DFT results

## hexagonal GaN, Na at the Ga position (NaGa), charge 0, spin 1, about Cs symmetry, nucleus: Na with 4 N at 2.18 to 2.25 Å, part of the defect, 2.25 Å from the atom with the most spin
DD-PBE0 on HSE06 geometries results
²³Na nuclear quadrupole coupling constant: -5.38 MHz
spin density integrated over the atom's Voronoi cell: 0.047 electrons